* GaAl2P2As (P3m1), +1.5% biaxial strain in the (0001) plane: r2SCAN meta-GGA volume 21.7 Å³/atom
* Sc$_{3}$Pt$_{2}$ (P$\bar{3}$m1): DFT (PBEsol) volume 19.8 Å³/atom
* ilmenite CdSnO$_{3}$: r2SCAN+rVV10 volume 12.9 Å³/atom
* GaAl3P3Sb (Cm), -2% uniaxial strain along [010]: DFT (PBEsol) volume 22.1 Å³/atom